Relaxed structures from a DFT study of an As vacancy near the interface of Al2O3 on As-terminated In0.5Ga0.5As(001)

They can include metastable forms and reference structures, such as a clean host or a free molecule. Learned potentials proposed many of the starting structures, and made any amorphous part.

A periodic cell (Al116As111Ga48H8In48O162, charge +1), relaxed in HSE06:
493
Lattice="11.849 11.7451 0 -11.849 11.7451 0 -0.5169 -0.4714 31.2563" pbc="T T T"
As 4.148 4.761 0.219
As -10.906 12.541 0.246
As 0.936 12.486 0.228
As -3.914 13.821 0.244
As 7.952 13.823 0.237
As 4.162 16.497 0.202
As -3.718 7.75 0.287
As -3.735 19.495 0.28
As -1.193 4.868 0.409
H 5.25 5.795 0.403
As -1.202 16.602 0.399
H 5.259 17.535 0.381
As 0.672 6.529 0.491
As 0.663 18.27 0.478
As -8.37 9.387 0.645
As 3.458 9.369 0.635
As 9.598 9.703 0.65
As -2.246 9.712 0.651
In -0.049 14.515 1.547
In -0.027 2.819 1.602
In -6.04 8.748 1.555
In 5.782 8.745 1.554
Ga -9.186 11.511 1.612
Ga 2.671 11.5 1.605
Ga 8.537 11.769 1.747
In -6.135 14.722 1.663
In 5.748 14.73 1.655
Ga -3.334 11.764 1.756
Ga 2.619 5.759 1.919
Ga -2.823 5.958 1.892
In -0.142 8.639 1.87
Ga 2.631 17.509 1.879
Ga -2.847 17.693 1.875
In -0.15 20.372 1.877
As -7.742 13.105 3.018
As 4.139 13.097 2.998
As -4.454 4.434 3.12
As -1.772 13.163 3.105
As 10.1 13.16 3.11
As -4.481 16.176 3.115
As 4.164 7.242 3.212
As -4.593 10.195 3.229
As 7.257 10.186 3.204
As 4.195 18.968 3.175
As 1.395 10.165 3.3
As 1.414 15.903 3.259
As 1.399 21.893 3.293
As 1.393 4.217 3.369
As -1.688 7.335 3.525
As -1.705 19.053 3.514
In -0.303 11.606 4.644
In -6.211 11.689 4.628
In 5.695 11.714 4.613
Ga 2.879 14.546 4.625
Ga -3.178 14.593 4.586
Ga 8.722 14.614 4.585
In 5.698 5.743 4.687
Ga 2.747 8.658 4.715
In 11.598 11.634 4.656
Ga -9.015 14.514 4.69
In 5.733 17.504 4.683
Ga 2.806 20.401 4.68
Ga -3.17 8.782 4.804
Ga 8.652 8.766 4.777
In -0.129 17.405 4.766
In -0.108 5.798 4.894
As 1.367 13.134 6.039
As -7.72 10.171 6.141
As 4.158 10.165 6.134
As -10.427 13.046 6.125
As -4.564 13.132 6.073
As 7.35 13.126 6.082
As -1.799 4.278 6.174
As 4.148 4.259 6.181
As -4.553 7.248 6.173
As 7.273 7.235 6.167
As 10.055 10.197 6.199
As -1.829 15.998 6.151
As 4.191 15.982 6.158
As 1.452 18.931 6.166
As -1.782 10.207 6.262
As 1.394 7.395 6.384
Ga 3.025 11.94 7.317
In -0.167 2.788 7.587
Ga 2.742 5.734 7.622
Ga -3.14 5.802 7.619
In -6.13 8.722 7.645
Ga -9.089 11.594 7.634
Ga -3.201 11.697 7.587
Ga 8.703 11.678 7.605
In -6.115 14.538 7.644
In -0.215 14.543 7.62
In 5.818 14.573 7.626
Ga -3.178 17.506 7.614
Ga 2.796 17.459 7.61
In -0.177 20.409 7.61
In 5.756 8.736 7.67
In -0.088 9.059 8.004
As -4.495 4.321 9.116
As 1.406 4.258 9.085
As 4.172 7.165 9.069
As -1.765 7.274 9.093
As -10.443 10.121 9.104
As -4.506 10.176 9.087
As 7.385 10.175 9.091
As -1.756 13.023 9.073
As -7.702 13.052 9.107
As 4.187 13.082 9.116
As 10.08 13.095 9.076
As -4.498 15.999 9.091
As 1.405 16.003 9.06
As 4.136 18.934 9.067
As -1.792 18.951 9.085
In -0.11 11.221 10.158
In -0.191 -0.138 10.548
Ga -3.129 2.812 10.536
In -0.26 5.682 10.515
Ga -3.099 14.517 10.531
Ga 2.721 14.517 10.543
In -0.221 17.44 10.539
Ga 2.78 2.79 10.551
Ga -3.177 8.675 10.59
Ga 8.721 8.689 10.582
In -6.094 11.592 10.591
In 5.791 11.574 10.58
In -6.101 17.428 10.595
In 5.67 17.464 10.575
Ga 2.766 20.359 10.554
Ga 3.045 8.251 10.904
As 1.311 12.906 11.785
As -4.581 7.194 12.018
As -7.669 10.048 11.994
As 4.207 10.051 12.023
As -1.735 10.155 11.978
As -10.47 13.114 12.002
As -4.478 13.115 12.013
As 7.352 13.131 12.021
As -1.757 15.928 12.033
As 4.096 15.951 12.046
As -4.53 18.946 12.016
As 1.362 18.893 12.004
As -1.776 4.201 12.062
As 4.141 4.219 12.072
As 1.317 7.053 12.099
As 10.086 10.164 12.053
Ga -9.056 11.578 13.318
Ga 2.736 11.573 13.294
Ga -3.216 5.691 13.415
Ga -3.177 17.418 13.415
In -0.224 8.662 13.512
Ga -3.061 11.696 13.459
Ga 8.756 11.711 13.495
In -0.159 14.398 13.482
In 5.773 14.566 13.548
Ga 2.658 17.383 13.49
In -0.182 20.384 13.5
In -0.175 2.769 13.609
Ga 2.693 5.58 13.568
In -6.117 8.623 13.594
In 5.787 8.597 13.633
In -6.036 14.549 13.556
As -10.428 10.229 14.817
As 1.417 10.213 14.819
As -7.697 12.977 14.8
As 4.115 12.971 14.768
As -1.885 7.119 14.868
As -4.429 10.237 14.865
As 7.404 10.26 14.91
As 3.996 18.845 14.929
As -1.875 18.874 14.858
As 4.018 7.096 14.951
As -4.556 4.389 15.054
As -1.705 13.051 15.124
As 1.353 15.901 15.064
As -4.53 16.133 15.056
As -1.723 1.319 15.154
As 1.376 4.188 15.185
Ga 8.781 8.75 16.315
Ga -9.005 8.844 16.277
Ga -3.075 8.753 16.309
Ga 2.844 8.839 16.29
In -6.197 11.521 16.355
In 5.594 11.531 16.37
Ga -9.054 14.222 16.447
Ga 2.764 14.249 16.404
In -0.324 17.481 16.436
Ga -3.161 2.912 16.474
In -0.333 5.773 16.486
Ga -3.128 14.656 16.465
In 5.53 5.693 16.583
In -11.936 11.484 16.617
In -0.086 11.493 16.612
In 5.503 17.454 16.566
As -5.279 7.96 17.505
As 0.732 7.968 17.492
As 6.573 7.959 17.511
As 0.739 19.681 17.466
H -3.403 12.055 17.737
H 8.4 12.052 17.734
As 4.551 15.251 17.739
As -7.167 9.585 17.845
As -9.722 12.269 17.794
As 2.126 12.293 17.777
As -4.513 13.089 17.759
As 7.296 13.094 17.766
As -7.269 15.239 17.77
As -1.214 9.451 17.91
As 4.676 9.573 17.859
As -1.2 21.171 17.909
As -1.865 4.497 18.248
As -1.853 16.245 18.241
H 1.054 7.675 18.942
H 1.057 19.374 18.915
Al 3.016 3.952 19.447
Al 3.013 15.696 19.441
O -2.235 11.506 19.741
O 9.614 11.506 19.732
O 1.415 4.664 19.752
O -4.968 5.906 19.826
O 1.414 16.409 19.756
O -4.965 17.65 19.827
Al -0.158 3.746 19.864
Al -4.932 7.85 19.903
Al 6.921 7.849 19.908
Al -0.159 15.492 19.865
O 0.001 1.96 19.959
Al -3.214 5.717 19.973
O 0.001 13.706 19.96
Al -3.21 17.46 19.972
Al -10.277 12.793 20.08
Al 1.57 12.793 20.072
O -4.903 9.623 20.182
O 6.948 9.623 20.182
Al -4.377 13.488 20.191
Al 7.465 13.489 20.196
O -7.312 12.099 20.311
O 4.538 12.095 20.312
O -3.073 7.491 20.396
O -3.07 19.235 20.396
Al -1.444 1.053 20.497
O -2.715 2.335 20.517
Al -3.508 10.674 20.511
Al 8.343 10.675 20.509
Al -1.442 12.799 20.503
O -2.711 14.082 20.522
O 3.829 5.17 20.558
Al -6.208 10.829 20.635
Al 5.644 10.828 20.638
O -9.094 14.237 20.643
O 2.755 14.235 20.637
O 3.828 16.911 20.555
O -5.743 14.536 20.71
O 6.096 14.537 20.708
Al -7.342 13.709 20.758
Al 4.502 13.704 20.765
Al -6.371 5.756 20.876
Al 5.482 5.754 20.877
Al 2.139 5.843 21.044
O -4.711 11.913 20.953
O 7.14 11.912 20.956
Al 2.139 17.587 21.043
O -6.394 7.521 21.087
O 5.459 7.52 21.088
O -10.718 11.625 21.285
O 1.129 11.622 21.275
O 2.641 7.523 21.408
O 2.64 19.266 21.41
O -0.695 3.866 21.588
O -3.101 4.961 21.599
O 0.401 6.386 21.599
O -0.694 15.611 21.591
O -3.099 16.707 21.6
O 0.4 18.132 21.603
Al -2.01 8.251 21.661
Al -2.006 19.995 21.66
O -0.309 8.885 21.847
O -0.306 20.631 21.849
O -2.713 9.879 21.876
O 9.14 9.88 21.872
Al -2.508 3.325 22.01
Al -7.703 8.325 22.012
Al 4.148 8.323 22.011
O -7.107 10.042 22.019
O 4.743 10.041 22.02
Al -2.506 15.071 22.014
O -1.347 0.746 22.275
O -1.346 12.492 22.281
O -5.603 5.13 22.401
Al 1.086 7.852 22.387
Al -11.204 10.399 22.368
Al 0.643 10.4 22.365
O -5.6 16.874 22.401
Al 1.087 19.596 22.39
O 1.999 4.763 22.497
O -7.429 14.402 22.494
O 4.416 14.401 22.497
Al -5.663 15.073 22.459
Al 6.182 15.075 22.458
O 1.999 16.51 22.5
Al 0.2 4.985 22.627
O -4.047 14.3 22.648
O 7.798 14.3 22.641
Al 0.2 16.73 22.631
Al 2.724 3.201 22.743
Al 2.723 14.948 22.748
Al -3.92 5.894 22.916
Al -3.918 17.639 22.918
O -2.581 7.171 22.984
O -9.919 9.398 23.03
O 1.928 9.399 23.028
O -2.577 18.916 22.983
Al -2.117 10.852 23.223
Al 9.733 10.852 23.221
Al -0.427 1.848 23.325
O 1.248 2.43 23.301
Al -0.427 13.596 23.329
O 1.248 14.176 23.303
Al -7.054 10.981 23.584
Al 4.796 10.981 23.584
O -1.74 3.002 23.666
O -7.743 7.728 23.718
O 4.107 7.728 23.716
O -1.738 14.749 23.67
O -0.442 10.731 23.82
O -5.952 12.495 23.753
O 5.897 12.496 23.75
O -0.441 22.478 23.82
O -3.377 11.77 24.02
O 8.473 11.772 24.015
Al -4.372 13.231 24.017
Al 7.478 13.232 24.013
O 1.243 7.295 24.084
O -8.305 12.263 24.118
O 3.545 12.263 24.118
O 1.24 19.042 24.089
O -4.763 7.038 24.243
O -4.761 18.789 24.238
O -0.396 5.17 24.314
O -5.727 14.902 24.311
O 6.123 14.903 24.31
O -0.395 16.917 24.319
O -3.525 4.855 24.378
O -5.721 10.009 24.375
O 6.13 10.011 24.373
Al -7.206 13.688 24.435
Al 4.643 13.689 24.435
O -3.525 16.602 24.382
O -2.808 9.438 24.518
O 9.043 9.441 24.515
O 3.229 3.3 24.609
Al -3.048 7.716 24.622
Al -9.269 8.571 24.558
Al 2.581 8.57 24.554
O 3.229 15.044 24.611
Al -3.046 19.465 24.619
Al -6.461 7.185 24.786
Al 5.391 7.185 24.784
O 3.765 9.971 24.849
Al -1.882 4.289 24.889
O -8.086 9.972 24.851
Al -1.882 16.036 24.894
O -0.02 1.401 25
Al -4.141 10.45 24.959
Al 7.71 10.453 24.956
O -0.017 13.145 25.002
Al -5.168 4.646 25.092
Al -5.168 16.387 25.095
Al 1.533 2.392 25.201
Al 1.534 14.135 25.204
O 5.11 5.48 25.257
Al 0.825 6.084 25.319
O 5.107 17.225 25.259
Al 0.823 17.833 25.325
Al -11.973 11.465 25.396
Al -0.126 11.464 25.395
Al -8.824 11.453 25.671
Al 3.025 11.451 25.669
Al 3.6 4.614 25.803
O -3.948 13.416 25.809
O 7.904 13.418 25.803
Al 3.597 16.359 25.804
O 2.482 5.904 25.94
O -10.491 10.75 25.946
O 1.358 10.747 25.939
O 2.48 17.65 25.943
O -2.273 6.988 25.957
Al -6.532 9.846 25.993
Al 5.319 9.846 25.991
O -2.268 18.738 25.954
O 0.995 3.688 26.231
O 0.996 15.43 26.235
O -6.522 8.089 26.317
O 5.329 8.089 26.316
O 2.227 8.439 26.309
O 2.467 13.05 26.278
O -9.384 13.052 26.276
O -6.906 13.726 26.258
O 4.946 13.725 26.257
O 2.225 20.186 26.313
O -1.98 3.456 26.44
O -1.984 15.2 26.444
O -1.517 11.797 26.484
O 10.335 11.797 26.485
Al -2.319 1.671 26.598
O -4.74 10.249 26.594
O 7.111 10.252 26.592
Al -2.323 13.416 26.603
Al 6.561 14.094 26.747
O -5.031 15.853 26.745
O 6.824 15.856 26.741
Al -5.292 14.091 26.753
O 0.306 6.705 26.905
O -7.43 11.114 26.874
O 4.419 11.112 26.873
O 0.304 18.45 26.917
Al -1.25 7.549 27.237
Al -1.254 19.3 27.24
O -0.7 9.251 27.265
Al 1.14 9.555 27.337
O -0.697 20.999 27.271
Al 1.143 21.304 27.345
O 3.513 3.86 27.448
O 3.514 15.601 27.447
Al 2.155 6.989 27.465
Al -8.347 13.786 27.529
Al 3.505 13.783 27.528
Al 2.159 18.737 27.469
Al 1.113 3.66 27.969
Al 5.211 7.619 28.05
Al -1.218 10.825 27.986
Al 10.634 10.829 27.99
Al 1.115 15.402 27.972
Al -6.634 7.62 28.052
O 3.836 6.532 28.249
O 3.84 18.276 28.249
Al -2.151 3.714 28.291
Al -5.085 4.851 28.342
Al -4.158 10.025 28.258
Al 7.692 10.024 28.255
Al -2.154 15.46 28.297
Al -5.093 16.592 28.346
O -2.469 1.94 28.365
O -5.254 6.584 28.436
O 6.59 6.581 28.434
O -3.454 8.474 28.399
O 8.394 8.471 28.393
O -11.38 11.125 28.394
O 0.469 11.123 28.38
O -2.471 13.686 28.37
O -4.947 13.781 28.419
O 6.905 13.776 28.412
O 1.858 2.133 28.609
Al -7.093 11.227 28.636
Al 4.758 11.225 28.635
O 1.858 13.874 28.612
O -0.49 4.106 28.673
O 1.689 5.287 28.702
O 1.788 8.451 28.65
O -2.797 11.123 28.709
O 9.053 11.121 28.709
O -0.49 15.853 28.671
O 1.694 17.03 28.702
O 1.792 20.197 28.656
O -3.379 4.914 28.756
O -1.504 6.76 28.827
O -7.134 9.162 28.781
O 4.713 9.161 28.781
O -3.385 16.66 28.756
O -1.511 18.505 28.825
O -7.393 13.088 28.893
O 4.459 13.086 28.893
Al 3.615 4.896 28.969
O -5.298 11.186 29.004
O 6.552 11.183 29.004
Al 3.62 16.639 28.964
Al -3.405 6.864 29.1
Al -3.411 18.606 29.095
O -8.864 11.046 29.182
O 2.987 11.044 29.182
Al -3.852 12.559 29.194
Al 8.001 12.558 29.188
O -6.427 15.845 29.216
O 5.431 15.843 29.206
Al -0.081 5.735 29.334
Al 1.56 12.204 29.341
Al -0.079 17.486 29.319
Al -10.288 12.212 29.35
Al -8.776 9.285 29.582
Al 3.069 9.283 29.575
Al -6.178 14.102 29.686
Al 5.677 14.102 29.679
H -2.367 9.461 30.474
H 9.476 9.452 30.472

A periodic cell (Al116As111Ga48H8In48O162, net moment 1 μB), relaxed in HSE06:
493
Lattice="11.849 11.7451 0 -11.849 11.7451 0 -0.5169 -0.4714 31.2563" pbc="T T T"
As 4.144 4.759 0.218
As -10.904 12.542 0.246
As 0.934 12.486 0.229
As -3.919 13.82 0.242
As 7.951 13.821 0.237
As 4.161 16.492 0.2
As -3.714 7.75 0.288
As -3.738 19.497 0.276
As -1.186 4.87 0.41
H 5.248 5.791 0.398
As -1.199 16.604 0.396
H 5.262 17.527 0.376
As 0.675 6.536 0.5
As 0.666 18.272 0.482
As -8.369 9.386 0.644
As 3.455 9.365 0.634
As 9.594 9.703 0.649
As -2.241 9.711 0.655
In -0.026 2.819 1.608
In -6.042 8.744 1.562
In 5.777 8.749 1.569
Ga -9.186 11.508 1.615
Ga 2.661 11.491 1.621
In -0.045 14.518 1.552
In -6.137 14.722 1.669
In 5.74 14.715 1.668
Ga -3.329 11.762 1.761
Ga 8.53 11.767 1.758
Ga 2.622 5.762 1.926
Ga -2.824 5.952 1.893
In -0.137 8.646 1.89
Ga 2.631 17.502 1.885
Ga -2.848 17.695 1.869
In -0.155 20.373 1.88
As -7.743 13.103 3.021
As 4.132 13.087 3.005
As -4.456 4.428 3.12
As -1.771 13.164 3.103
As 10.099 13.159 3.112
As -4.481 16.178 3.113
As 4.162 7.243 3.218
As -4.59 10.191 3.229
As 7.243 10.198 3.216
As 4.199 18.962 3.178
As 1.397 10.164 3.324
As 1.423 15.895 3.265
As 1.399 21.891 3.295
As 1.394 4.218 3.372
As -1.689 7.329 3.526
As -1.707 19.052 3.513
In -6.207 11.687 4.631
Ga -3.173 14.597 4.584
Ga 8.714 14.604 4.592
In 5.703 5.749 4.689
Ga 2.789 8.681 4.748
In 11.596 11.632 4.66
In -0.277 11.653 4.666
In 5.651 11.695 4.655
Ga -9.013 14.515 4.695
Ga 2.861 14.513 4.653
In 5.73 17.492 4.692
Ga 2.806 20.395 4.682
Ga -3.165 8.78 4.81
Ga 8.646 8.768 4.772
In -0.127 17.401 4.759
In -0.106 5.799 4.904
As -7.717 10.167 6.142
As -10.426 13.045 6.128
As -4.557 13.131 6.072
As 1.415 13.094 6.075
As 7.34 13.121 6.082
As -1.802 4.275 6.174
As 4.151 4.262 6.183
As -4.55 7.241 6.173
As 7.272 7.242 6.172
As -1.771 10.215 6.248
As 4.097 10.22 6.182
As 10.051 10.196 6.2
As -1.829 16.003 6.15
As 4.19 15.97 6.158
As 1.454 18.924 6.167
As 1.4 7.396 6.383
In -0.171 2.786 7.589
Ga 2.742 5.738 7.628
Ga -3.147 5.788 7.629
In -6.125 8.715 7.645
In 5.723 8.766 7.625
Ga -9.087 11.591 7.634
Ga -3.188 11.693 7.587
Ga 8.688 11.673 7.608
In -6.11 14.538 7.64
In -0.191 14.525 7.571
In 5.788 14.539 7.641
Ga 2.795 17.441 7.613
Ga -3.176 17.51 7.609
In -0.178 20.405 7.604
Ga 2.642 11.628 7.674
In -0.095 9.054 8
As -4.504 4.304 9.107
As 1.406 4.255 9.086
As 4.183 7.168 9.063
As -1.771 7.264 9.089
As -10.442 10.117 9.102
As -4.499 10.172 9.084
As 7.36 10.176 9.089
As -1.736 13.026 9.058
As -7.698 13.051 9.106
As 4.161 13.06 9.08
As 10.076 13.091 9.076
As -4.49 15.995 9.089
As 1.412 15.979 9.059
As -1.79 18.95 9.086
As 4.137 18.927 9.065
In -0.063 11.215 10.103
In -0.192 -0.139 10.542
Ga -3.13 2.815 10.534
Ga 2.782 2.789 10.549
In -0.258 5.686 10.512
Ga -3.083 14.508 10.521
Ga 2.769 14.491 10.531
In -0.209 17.427 10.523
Ga -3.161 8.679 10.592
Ga 8.713 8.697 10.567
In -6.086 11.589 10.586
In 5.768 11.618 10.558
In -6.096 17.429 10.586
In 5.679 17.457 10.57
Ga 2.77 20.353 10.55
Ga 3.057 8.254 10.897
As 1.322 12.903 11.776
As -4.576 7.195 12.014
As -7.666 10.047 11.992
As 4.219 10.056 12.015
As -1.713 10.174 11.959
As 10.086 10.162 12.048
As -10.468 13.111 12.001
As -4.47 13.113 12.009
As 7.359 13.129 12.023
As -1.749 15.926 12.029
As 4.1 15.957 12.049
As -4.525 18.945 12.012
As 1.364 18.888 12
As -1.772 4.203 12.062
As 4.144 4.221 12.068
As 1.323 7.059 12.095
Ga -9.054 11.576 13.316
Ga 2.739 11.569 13.284
Ga -3.213 5.693 13.412
Ga -3.051 11.687 13.45
Ga -3.171 17.416 13.406
In -0.224 8.67 13.5
Ga 8.76 11.712 13.49
In -0.149 14.388 13.468
In -6.032 14.546 13.546
In 5.777 14.568 13.539
Ga 2.664 17.383 13.489
In -0.18 20.382 13.491
In -0.172 2.769 13.605
Ga 2.695 5.584 13.562
In -6.114 8.62 13.59
In 5.789 8.599 13.621
As -10.426 10.225 14.817
As 1.423 10.21 14.818
As -7.694 12.977 14.798
As 4.118 12.97 14.763
As -1.88 7.124 14.864
As 4.024 7.097 14.95
As -4.425 10.235 14.862
As 7.409 10.257 14.906
As 3.997 18.847 14.934
As -1.871 18.871 14.855
As -4.552 4.389 15.053
As -1.7 13.05 15.118
As 1.356 15.896 15.061
As -4.527 16.131 15.05
As -1.718 1.318 15.154
As 1.38 4.188 15.183
Ga 8.786 8.748 16.31
Ga -9.002 8.844 16.281
Ga -3.07 8.755 16.307
Ga 2.847 8.838 16.289
In -6.192 11.519 16.349
In 5.598 11.528 16.36
Ga -9.051 14.222 16.444
Ga 2.769 14.246 16.4
In -0.32 17.477 16.429
Ga -3.158 2.911 16.468
In -0.33 5.775 16.48
Ga -3.123 14.652 16.454
In 5.535 5.692 16.578
In -11.932 11.482 16.614
In -0.082 11.491 16.605
In 5.508 17.453 16.564
As -5.276 7.961 17.506
As 0.734 7.968 17.494
As 6.577 7.958 17.51
As 0.741 19.678 17.467
H -3.402 12.055 17.737
H 8.402 12.051 17.732
As 4.552 15.249 17.742
As -7.161 9.59 17.85
As -9.72 12.271 17.796
As 2.127 12.294 17.78
As -4.51 13.09 17.754
As 7.299 13.093 17.76
As -7.268 15.237 17.774
As -1.21 9.452 17.911
As 4.682 9.575 17.86
As -1.197 21.17 17.908
As -1.863 4.5 18.247
As -1.852 16.247 18.24
H 1.053 7.67 18.944
H 1.055 19.368 18.916
Al 3.014 3.953 19.445
Al 3.011 15.696 19.44
O -2.237 11.507 19.743
O 9.613 11.506 19.733
O 1.414 4.665 19.753
O -4.967 5.903 19.827
O 1.413 16.408 19.756
O -4.963 17.648 19.828
Al -0.161 3.748 19.862
Al -4.932 7.847 19.903
Al 6.922 7.847 19.906
Al -0.161 15.493 19.864
O 0 1.962 19.96
Al -3.212 5.715 19.974
O -0.001 13.706 19.962
Al -3.208 17.458 19.971
Al -10.278 12.794 20.081
Al 1.569 12.793 20.072
O -4.903 9.62 20.186
O 6.948 9.621 20.185
Al -4.376 13.486 20.184
Al 7.466 13.488 20.187
O -7.317 12.101 20.314
O 4.535 12.097 20.314
O -3.073 7.489 20.398
O -3.07 19.233 20.397
Al -1.445 1.053 20.497
O -2.716 2.335 20.518
Al -3.511 10.673 20.512
Al 8.341 10.674 20.508
Al -1.443 12.798 20.503
O -2.713 14.081 20.523
O 3.828 5.17 20.558
Al -6.214 10.826 20.625
Al 5.64 10.826 20.63
O -9.097 14.241 20.649
O 2.753 14.238 20.645
O 3.828 16.911 20.556
O -5.74 14.536 20.708
O 6.101 14.537 20.707
Al -7.341 13.714 20.752
Al 4.503 13.708 20.758
Al -6.37 5.753 20.875
Al 5.482 5.753 20.876
O -4.716 11.913 20.946
O 7.137 11.912 20.949
Al 2.138 5.844 21.043
Al 2.138 17.586 21.043
O -6.394 7.518 21.087
O 5.459 7.518 21.088
O -10.72 11.627 21.286
O 1.127 11.623 21.277
O 2.64 7.524 21.406
O 2.64 19.266 21.408
O -0.696 3.867 21.588
O -3.101 4.96 21.601
O 0.4 6.386 21.6
O -0.695 15.611 21.591
O -3.099 16.706 21.6
O 0.4 18.131 21.602
Al -2.011 8.251 21.661
Al -2.007 19.995 21.659
O -0.31 8.885 21.847
O -0.307 20.631 21.848
O -2.714 9.88 21.877
O 9.139 9.88 21.872
Al -2.508 3.324 22.011
Al -7.703 8.323 22.011
Al 4.148 8.323 22.009
O -7.108 10.041 22.016
O 4.742 10.04 22.017
Al -2.507 15.07 22.015
O -1.349 0.746 22.276
O -1.347 12.491 22.282
O -5.602 5.129 22.401
Al 1.086 7.853 22.385
Al 0.641 10.401 22.366
O -5.6 16.873 22.401
Al 1.087 19.597 22.387
Al 0.643 22.145 22.369
O 1.999 4.764 22.496
O -7.427 14.404 22.491
O 4.419 14.401 22.495
Al -5.662 15.072 22.458
Al 6.184 15.073 22.458
O 2 16.509 22.499
Al 0.2 4.984 22.627
O 7.8 14.3 22.645
Al 0.2 16.729 22.631
Al 2.723 3.199 22.734
O -4.046 14.3 22.651
Al 2.723 14.945 22.738
Al -3.92 5.893 22.918
Al -3.919 17.639 22.917
O -2.581 7.171 22.985
O -9.92 9.399 23.029
O 1.927 9.401 23.027
O -2.578 18.917 22.982
Al -2.118 10.854 23.224
Al 9.732 10.853 23.221
Al -0.426 1.848 23.324
O 1.247 2.433 23.298
Al -0.426 13.595 23.328
O 1.248 14.176 23.3
Al -7.054 10.981 23.581
Al 4.796 10.981 23.581
O -1.738 3.002 23.667
O -7.744 7.727 23.716
O 4.106 7.727 23.714
O -1.737 14.749 23.671
O -0.444 10.729 23.821
O -5.953 12.495 23.753
O 5.897 12.495 23.752
O -0.443 22.476 23.821
O -3.378 11.77 24.02
O 8.472 11.772 24.016
Al -4.374 13.231 24.019
Al 7.476 13.232 24.016
O 1.243 7.296 24.081
O -8.306 12.262 24.116
O 3.544 12.262 24.116
O 1.241 19.043 24.086
O -4.764 7.038 24.242
O -4.762 18.788 24.237
O -0.396 5.171 24.313
O -5.728 14.901 24.311
O 6.123 14.902 24.31
O -0.396 16.917 24.317
O -3.525 4.854 24.38
O -5.721 10.009 24.373
O 6.129 10.01 24.371
Al -7.208 13.689 24.434
Al 4.642 13.689 24.435
O -3.526 16.602 24.383
O -2.809 9.438 24.518
O 9.042 9.441 24.514
O 3.229 3.299 24.606
Al -3.049 7.716 24.623
Al -9.269 8.571 24.558
Al 2.581 8.571 24.554
O 3.229 15.043 24.608
Al -3.047 19.464 24.618
Al -6.462 7.182 24.786
Al 5.389 7.183 24.783
O -8.086 9.971 24.849
O 3.765 9.971 24.846
Al -1.882 4.288 24.891
Al -1.882 16.035 24.896
O -0.015 1.398 24.996
Al -4.142 10.449 24.958
Al 7.708 10.452 24.956
O -0.014 13.143 24.999
Al -5.168 4.643 25.094
Al -5.169 16.386 25.095
Al 1.535 2.392 25.199
Al 1.536 14.134 25.202
O 5.108 5.479 25.256
Al 0.824 6.088 25.316
O 5.107 17.222 25.258
Al 0.822 17.835 25.322
Al -11.973 11.464 25.396
Al -0.125 11.463 25.396
Al -8.824 11.452 25.67
Al 3.026 11.451 25.668
Al 3.597 4.612 25.803
O -3.951 13.416 25.81
O 7.901 13.416 25.806
Al 3.596 16.357 25.803
O 2.48 5.903 25.938
O -10.491 10.747 25.943
O 1.359 10.745 25.936
O 2.479 17.648 25.94
O -2.273 6.987 25.958
Al -6.532 9.845 25.992
Al 5.318 9.845 25.99
O -2.269 18.736 25.952
O 0.993 3.685 26.23
O 0.996 15.428 26.232
O -6.522 8.087 26.315
O 5.327 8.088 26.313
O 2.228 8.438 26.308
O 2.467 13.049 26.276
O -9.384 13.051 26.274
O -6.908 13.727 26.257
O 4.944 13.727 26.257
O 2.227 20.184 26.313
O -1.982 3.454 26.442
O -1.985 15.2 26.445
O -1.517 11.799 26.484
O 10.335 11.798 26.485
Al -2.324 1.67 26.603
O -4.741 10.246 26.593
O 7.11 10.248 26.591
Al -2.326 13.416 26.607
O -5.033 15.852 26.745
O 6.824 15.854 26.743
Al -5.294 14.09 26.755
Al 6.558 14.092 26.752
O 0.304 6.71 26.899
O -7.43 11.113 26.872
O 4.42 11.112 26.87
O 0.303 18.454 26.908
Al -1.252 7.549 27.24
Al -1.256 19.299 27.24
O -0.701 9.251 27.265
Al 1.14 9.556 27.337
O -0.698 20.998 27.269
Al 1.143 21.302 27.344
O 3.51 3.859 27.447
O 3.511 15.601 27.446
Al 2.15 6.987 27.467
Al -8.35 13.785 27.53
Al 3.502 13.783 27.531
Al 2.154 18.732 27.471
Al 1.112 3.661 27.968
Al 5.208 7.618 28.049
Al -1.218 10.826 27.988
Al 10.634 10.828 27.99
Al 1.115 15.403 27.97
Al -6.637 7.618 28.051
O 3.834 6.529 28.247
O 3.838 18.274 28.246
Al -2.152 3.712 28.297
Al -5.086 4.851 28.343
Al -4.158 10.022 28.257
Al 7.692 10.02 28.254
Al -2.155 15.459 28.303
Al -5.094 16.594 28.346
O -2.471 1.939 28.369
O -5.256 6.584 28.436
O 6.588 6.582 28.431
O -3.45 8.471 28.395
O 8.399 8.468 28.385
O -11.38 11.125 28.391
O 0.469 11.125 28.376
O -2.474 13.685 28.373
O -4.95 13.777 28.419
O 6.903 13.772 28.415
O 1.857 2.133 28.607
O 1.787 8.451 28.649
Al -7.094 11.225 28.635
Al 4.756 11.223 28.634
O 1.857 13.875 28.61
O -0.491 4.104 28.674
O 1.685 5.289 28.701
O -2.799 11.123 28.707
O 9.051 11.12 28.706
O -0.49 15.85 28.67
O 1.689 17.034 28.697
O 1.791 20.196 28.655
O -3.38 4.914 28.756
O -1.503 6.757 28.829
O -7.137 9.161 28.777
O 4.71 9.16 28.776
O -3.387 16.66 28.755
O -1.51 18.502 28.824
O -7.394 13.087 28.891
O 4.459 13.085 28.892
Al 3.613 4.895 28.972
O -5.3 11.181 29.002
O 6.55 11.177 29.002
Al 3.619 16.637 28.967
Al -3.404 6.864 29.106
Al -3.41 18.607 29.1
O -8.865 11.044 29.178
O 2.985 11.043 29.177
Al -3.856 12.556 29.199
Al 7.998 12.554 29.195
O -6.428 15.844 29.213
O 5.431 15.841 29.203
Al 1.558 12.204 29.346
Al -0.084 17.48 29.332
Al -0.085 5.728 29.351
Al -10.289 12.211 29.352
Al -8.778 9.285 29.583
Al 3.067 9.282 29.578
Al -6.179 14.101 29.689
Al 5.675 14.101 29.686
H -2.358 9.457 30.478
H 9.479 9.452 30.473
